Calculated properties

Sr4As2ClBr [P2/m]
functional: v2-sregTM
hole mass (harmonic mean over directions): 0.698 m_e

Mg2GaSbN4 [Pmc21]
functional: r2SCAN
remark: doubtful
hole mass (harmonic mean over directions): 1.503 m_e

ZrS2I2 [C2/m]
functional: rVV10
remark: doubtful: two programs disagree under rVV10
hole mass (harmonic mean over directions): 1.243 m_e

B3PN2 [Cmcm]
functional: MGGAC
hole mass (harmonic mean over directions): 0.419 m_e

Cd4S3Te [Cm]
functional: r2SCAN
remark: doubtful
hole mass (harmonic mean over directions): 0.349 m_e

MgTl2SiSe4 [I-42m]
functional: AM05
hole mass (harmonic mean over directions): 0.578 m_e

Cu2SiO3 [Cmc2_1]
functional: GAM
remark: doubtful
hole mass (harmonic mean over directions): 3.021 m_e

Ga2S3 [Cmc2_1]
functional: r2SCAN+D3(BJ)
hole mass (harmonic mean over directions): 0.810 m_e

MgInSiN3 [Cc]
functional: PBEsol
hole mass (harmonic mean over directions): 1.142 m_e
shear modulus (Hill average): 83.46 GPa
Young's modulus (Hill average): 213.7 GPa
highest zone-centre vibration of the computed cell: 864.2 cm⁻¹
Poisson's ratio (Hill average): 0.280
longitudinal speed of sound in a polycrystal: 7.549 km/s

Al5As3Sb2 [Cm]
functional: r2SCAN
remark: doubtful: two programs disagree under PBEsol
hole mass (harmonic mean over directions): 0.358 m_e

TlNiGaF6 [P312]
functional: r2SCAN+rVV10
remark: doubtful
hole mass (harmonic mean over directions): 8.228 m_e

MgHgPbSiP4 [I-4]
functional: r2SCAN
hole mass (harmonic mean over directions): 0.273 m_e
shear modulus (Hill average): 31.66 GPa
Young's modulus (Hill average): 81.93 GPa
elastic constant C11: 93.03 GPa
elastic constant C12: 51.12 GPa
elastic constant C13: 53.34 GPa

AgCuHgSiS4 [I-4]
functional: PBEsol
hole mass (harmonic mean over directions): 0.289 m_e
shear modulus (Hill average): 23.20 GPa
Young's modulus (Hill average): 63.23 GPa
elastic constant C11: 99.09 GPa
elastic constant C12: 68.85 GPa

MoTe2 [P-6m2], 2D sheet, layer count 3
functional: HSE06
remark: doubtful
hole mass (harmonic mean over directions): 2.045 m_e

FrSeO2F [P21/m]
functional: r2SCAN
remark: doubtful: the cell isn't fully relaxed
hole mass (harmonic mean over directions): 3.682 m_e

CsAlH2 [Cmcm]
functional: vdW-DF
hole mass (harmonic mean over directions): 0.315 m_e

Cs2SO3 [P-3m1]
functional: PBEsol
hole mass (harmonic mean over directions): 2.144 m_e

RhAsP [P2_1/c]
functional: LDA
hole mass (harmonic mean over directions): 0.233 m_e

BaBiSbB2O7 [R3]
functional: HSE06
hole mass (harmonic mean over directions): 1.161 m_e

PbSnSSe [P21/m]
functional: r2SCAN
remark: doubtful
hole mass (harmonic mean over directions): 0.151 m_e

Ga2TeSe [C2/m]
functional: r2SCAN+rVV10
hole mass (harmonic mean over directions): 0.300 m_e

BaPdO3 [C2/m]
functional: r2SCAN
remark: doubtful
hole mass (harmonic mean over directions): 2.420 m_e

IrSnSe [P2_1/c]
functional: mTASK
hole mass (harmonic mean over directions): 0.331 m_e

InRhBr6 [C2]
functional: sX-LDA
remark: doubtful
hole mass (harmonic mean over directions): 2.270 m_e

SrMg5Se5S [Cm]
functional: GLLB-SC
hole mass (harmonic mean over directions): 0.533 m_e

Cu4C4N4SeS3 [R3m]
functional: HISS+SOC
hole mass (harmonic mean over directions): 0.630 m_e

Mg3Zn4CdS2Se2Te4 [P1]
functional: r2SCAN
hole mass (harmonic mean over directions): 0.457 m_e
energy of mixing from Zn2Cd2SSeTe2 and Mg2Zn2SSeTe2 in the P-4 structure: -0.222 meV/atom

Sr4SeSI4 [C2/m]
functional: vdW-DF-C09
hole mass (harmonic mean over directions): 0.603 m_e

Bi5SbS4Te5 [Cm], 2D sheet, 1 monolayer
functional: SG4
hole mass (harmonic mean over directions): 0.445 m_e

CaMg2Hg3O6 [C2/m]
functional: LDA
hole mass (harmonic mean over directions): 1.236 m_e

PbAl2S4 [P4/nbm]
functional: r2SCAN
hole mass (harmonic mean over directions): 0.446 m_e

Cs2Ga2P2O [C2/m]
functional: PBEsol
hole mass (harmonic mean over directions): 1.653 m_e
shear modulus (Hill average): 22.97 GPa
Young's modulus (Hill average): 56.22 GPa
highest zone-centre vibration of the computed cell: 623.4 cm⁻¹
Poisson's ratio (Hill average): 0.224
longitudinal speed of sound in a polycrystal: 3.697 km/s